Within AMSET without the carriers' screening of phonons (r2SCAN's bands fitted to HSE06's, with spin-orbit coupling), triclinic TlTeI3 in P1, #1 is found to have a POP share of the total hole scattering rate at 900 K (pure crystal) of 92 %, an AMSET p-type PF_best/PF_worst at 900 K and the optimal doping for the best axis of 2.1, a p-type PF_max (AMSET, best axis, 900 K) of 1.6 μW/(cm K²), a hole conductivity σp from AMSET (10¹⁹ holes/cm³, 900 K) of 1 S/cm and a hole mobility at p = 10¹⁹ cm⁻³ and 900 K (AMSET) of 1 cm² V⁻¹ s⁻¹.

orthorhombic Dy4Ni3Ir in Pmm2, #25 was studied in r²SCAN, where its density equals 10.54 g/cc, its energy above the convex hull of competing phases equals 25 meV per atom and its total DOS at the Fermi energy equals 0.69 per eV per atom.

Within r²SCAN, orthorhombic Ca7SnN6 in Ibam, #72 is found to have a density of 3.40 g/cc, an energy above the convex hull of competing phases of 33 meV per atom and a cohesive energy (E_coh) of 4.21 eV atom⁻¹.

monoclinic Sr2Cu2ZrS5 in C2/m, #12 was studied in r²SCAN, where its density equals 4.45 g/cc, its energy above the convex hull of competing phases equals -40 meV per atom and its cohesive energy (E_coh) equals 4.82 eV atom⁻¹.